r²SCAN predicts that ordered Mg0.2Zn0.8S0.8Te0.2 (I-4m2) (lattice fixed to that of MgCd4S4Te) has an electron effective mass of 0.15 electron masses.